Simulation summary

non-crystalline HfO2 with 6.7 surface OH groups per square nanometer, reaction AlMe2(OiPr) → AlMe(OiPr)* + Me* (AlMe2(OiPr) = isopropoxodimethylaluminium), 1.19 nm² cell / ωB97M-V//r2SCAN+rVV10 (remark: not checked against measurements; one patch of a glass that a learned potential made) / reaction energy from the separated reactants to the adsorbed products -2.37 eV
gas-phase electron-impact dissociative ionization Mg(NH2) + e⁻ → NH2⁺ + Mg + 2e⁻ / ωB97M-V//ωB97X-D3(BJ) (remark: not checked against measurements) / thermodynamic energy threshold E_thr at 0 K 12.84 eV
heterobilayer with BN on top of polar CuBiP2Se6, √7×√7 on 1×1 cells, rotated by 19°, the polar layer strained to fit, the polar layer's dipole away from BN, which lies on its side without the Cu / HSE06 on r2SCAN+rVV10 geometries (remark: not checked against measurements) / computed band gap 2.19 eV
amorphous InGaZnO4 (cooled at 270 K/ps), Zn atom (neighbours O at 1.97, 2.01, 2.06 and 2.08 Å; nearest metal Ga at 2.84 Å; 2.54 Å from the defect) at an O vacancy (charge +2; the missing O was bonded to 2 In and 2 Zn; nearest metals In at 2.4 Å, Zn at 2.4 Å, In at 2.4 Å, Zn at 2.5 Å and Zn at 3.2 Å) / LAK on r2SCAN geometries (remark: such values missed their lab check; a learned potential made the glass) / C_Q (e²qQ/h) of ⁶⁷Zn -15.3 MHz / η_Q 0.80
reaction YH2(g) + e⁻ → YH(g) + H⁻(g) / PBE0-D3(BJ)//ωB97X-D3(BJ) (remark: not checked against measurements) / thermodynamic energy threshold E_thr at 0 K 2.13 eV
pristine Mo(110), N atom (in C8H24N4Ta; bonded to 2 C and Ta) of the adsorbed product of the step Ta(NMe2)5 → Ta(NMe2)4* + NMe2*, coverage 0.89 per nm² / RPBE ΔSCF on r2SCAN+rVV10 geometries (remark: not checked against measurements; the product may have lower forms; the hole is probably overscreened in this small cell; a charge-transfer final state, so the main line may lie higher) / N 1s core-level shift with respect to the mean of the nonequivalent N sites bound to 2 C and Ta in gaseous PDMAT after adding the adsorbate-free surface's work function 0.23 eV
Cu self-diffusion along the Σ9 (111)/(-1-15)[1-10] asymmetric tilt grain boundary in fcc Cu / PBEsol (remark: the same calculation in r2SCAN missed its lab check) / formation energy of a Cu vacancy, E_f^vac 0.83 eV / E_f(Cu_i) 1.23 eV
amorphous In2O3, In atom (bonded to 6 O; 3.76 Å from the defect) at interstitial H (charge -1; as a hydroxyl; nearest metals In at 2.6 Å, In at 2.6 Å, In at 2.8 Å, In at 2.9 Å and In at 3.0 Å) / HSE06 on r2SCAN geometries (remark: such values missed their lab check, which had only other elements; a learned potential made the glass; it may ionize in a larger cell; metals trap two of the electrons, and in HSE06 such forms are almost never as stable as charge +1; includes a lasting rearrangement of the glass) / indium-115 quadrupolar coupling C_Q 227 MHz